Computed values

r2SCAN+rVV10 predicts that RbKAu2Te2 (space group Pmma, No. 51) has a crystal density of 6.27 g cm⁻³ and an energy relative to competing phases of 7 meV per atom.
In the lab, CdNb2O6 (Pbcn) shows a density of 5.93 g/cm³ (single crystal, 290 K). r2SCAN+rVV10 predicts that CdNb2O6 (cadmium metaniobate) (space group C2/m, No. 12) has a crystal density of 5.52 g cm⁻³, an energy relative to competing phases of 28 meV per atom and a cohesive energy of the solid of 6.17 eV atom⁻¹.
Experiment gives MnO (manganosite, Fm-3m) a density of 5.365 g/cm³ (from cell volume). r2SCAN+U predicts that MnO (manganese monoxide) (space group P42/mnm, No. 136) has a crystal density of 4.22 g cm⁻³ and an energy relative to competing phases of 36 meV per atom.
PBEsol gives zinc-blende iron mononitride (space group F-43m, No. 216) a crystal density of 6.38 g cm⁻³ and an electronic DOS g(E_F) of 0.62 per eV per atom.
r2SCAN+U gives K3U4O12 (space group P4/nmm, No. 129) a crystal density of 6.73 g cm⁻³ and an energy relative to competing phases of 26 meV per atom.
Measurements on Ag3PO4 (P-43n) find a density of 6.37 g/cm³. r2SCAN gives Ag3PO4 (silver(I) phosphate) (space group C2, No. 5) a crystal density of 6.25 g cm⁻³ and a cohesive energy of the solid of 4.13 eV atom⁻¹.
In experiments on BaFeO3 (perovskite type), the density is 6.303 g/cm³ (X-ray cell volume). r2SCAN+U gives BaFeO3 (space group C2/m) a crystal density of 5.91 g cm⁻³ and an energy relative to competing phases of 84 meV per atom.
Measurements on WN2 (phase not stated) find a density of 7.7 g/cm³ (298 K). r2SCAN predicts that WN2 (space group P-6m2) has a crystal density of 12.32 g cm⁻³, an energy relative to competing phases of 108 meV per atom and a cohesive energy of the solid of 6.21 eV atom⁻¹.
In the lab, Gd2Fe17 (R-3m) shows a density of 8.023 g/cm³ (Th2Zn17 type, X-ray density). r2SCAN gives Th2Zn17-type Gd2Fe17 a crystal density of 7.98 g cm⁻³, an energy relative to competing phases of 2 meV per atom, a cohesive energy of the solid of 4.60 eV atom⁻¹ and an electronic DOS g(E_F) of 0.47 per eV per atom.
r2SCAN+U predicts that CrO (chromium monoxide) (space group P42/m, No. 84) has a crystal density of 5.11 g cm⁻³.
r2SCAN predicts that IrBi2 (space group C2/m, No. 12) has a crystal density of 13.06 g cm⁻³, a cohesive energy of the solid of 3.90 eV atom⁻¹ and an electronic DOS g(E_F) of 0.437 per eV per atom.
r2SCAN predicts that ReAlGe (space group P4/nmm) has a crystal density of 11.04 g cm⁻³, an energy relative to competing phases of 44 meV per atom and a cohesive energy of the solid of 5.22 eV atom⁻¹.
As measured, GeO2 (P42/mnm) has a density of 6.2777 g/cm³ (rutile, 298 K, X-ray density) and a cohesive energy of 340.9 kcal/mol, or 4.928 eV per atom (rutile). r2SCAN+rVV10 gives rutile germanium oxide (space group P42/mnm, No. 136) a crystal density of 6.26 g cm⁻³, an energy relative to competing phases of -525 meV per atom and a cohesive energy of the solid of 5.16 eV atom⁻¹.
PBE gives La2Mn2GaGe3 (space group I-4m2, No. 119) a crystal density of 6.78 g cm⁻³, an energy relative to competing phases of 9 meV per atom, a cohesive energy of the solid of 4.32 eV atom⁻¹ and an electronic DOS g(E_F) of 0.52 per eV per atom.
PBE predicts that Na3NbSe4 (space group Pmn21, No. 31) has a crystal density of 2.99 g cm⁻³, an energy relative to competing phases of 8 meV per atom and a cohesive energy of the solid of 3.56 eV atom⁻¹.
r2SCAN gives Li4Cu2PdO5 (space group Pmmm) a crystal density of 4.45 g cm⁻³, an energy relative to competing phases of 38 meV per atom and a cohesive energy of the solid of 4.06 eV atom⁻¹.
r2SCAN gives TlU2O6 (space group Cmme, No. 67) a crystal density of 8.35 g cm⁻³, an energy relative to competing phases of 37 meV per atom and a cohesive energy of the solid of 6.30 eV atom⁻¹.
r2SCAN+U predicts that FeVO3(OH) (space group Cc, No. 9) has a crystal density of 4.52 g cm⁻³ and an energy relative to competing phases of 32 meV per atom.
r2SCAN+rVV10 predicts that TaVH2Se4 (space group Pm, No. 6) has a crystal density of 7.10 g cm⁻³, an energy relative to competing phases of 30 meV per atom and a cohesive energy of the solid of 4.32 eV atom⁻¹.
r2SCAN+U predicts that MnB4O7 (manganese(II) tetraborate) (space group R-3, No. 148) has a crystal density of 3.07 g cm⁻³.
r2SCAN+rVV10 predicts that Rb3MoOCl4 (space group P4/mmm, No. 123) has a crystal density of 3.96 g cm⁻³, an energy relative to competing phases of 188 meV per atom, a cohesive energy of the solid of 3.75 eV atom⁻¹ and an electronic DOS g(E_F) of 0.17 per eV per atom.
r2SCAN+rVV10 predicts that Ta3S2 (space group Aem2, No. 39) has a crystal density of 11.12 g cm⁻³, an energy relative to competing phases of -42 meV per atom, a cohesive energy of the solid of 7.12 eV atom⁻¹ and an electronic DOS g(E_F) of 0.07 per eV per atom.
r2SCAN gives MgB2O4 (magnesium metaborate) (space group C2/c, No. 15) a crystal density of 2.69 g cm⁻³ and a cohesive energy of the solid of 6.30 eV atom⁻¹.
r2SCAN gives BaNbF7 (space group R3) a crystal density of 4.87 g cm⁻³ and a cohesive energy of the solid of 5.36 eV atom⁻¹.